Crystal & Space group & Method & Remark & Result \\
\hline
Bi1 P2 Rb1 Zn4 & R-3m & DFT-r2SCAN & without LO-TO splitting & highest phonon wavenumber at q = 0 (without LO–TO splitting) 307 1/cm \\
Co4 Ge3 Nb2 Si1 Ta2 & I-42m & DFT-PBEsol & - & incompressibility 205 GPa \\